At the PBEsol level, Sr2LaRu3O9 [P-3m1] shows a mean density of states in a window of roughly ±0.4 eV centred on E_F of 0.596 states/eV per atom, an electron spin polarization in an energy window around E_F of -17.88 %, a Γ-point frequency of the computational cell's topmost phonon branch of 727.6 cm⁻¹ and a largest local magnetic moment (spin contribution) of 0.822 Bohr magnetons. According to r2SCAN+D3(BJ), YTeO [Cmce] has a mean density of states in a window of roughly ±0.4 eV centred on E_F of 0.183 states/eV per atom. At the PBEsol+SOC level, HfTi3Zn4 [I4/mmm] shows a mean density of states in a window of roughly ±0.4 eV centred on E_F of 0.944 states/eV per atom. According to HSE06, HfTaPt10 [C2/m] has a mean density of states in a window of roughly ±0.4 eV centred on E_F of 0.557 states/eV per atom. At the vdW-DF3-opt1 level, Y2CS [R-3m] shows a mean density of states in a window of roughly ±0.4 eV centred on E_F of 0.192 states/eV per atom. According to WC, Sr3Ca3CoCu2Al3 [Cm] has a mean density of states in a window of roughly ±0.4 eV centred on E_F of 0.861 states/eV per atom. At the optB88-vdW level, Ti2GeSi3 [P4/mmm] (on the lattice of W2GeSi3) shows a mean density of states in a window of roughly ±0.4 eV centred on E_F of 0.880 states/eV per atom. According to r2SCAN, Ca3YAl8 [P3m1] has a mean density of states in a window of roughly ±0.4 eV centred on E_F of 0.483 states/eV per atom.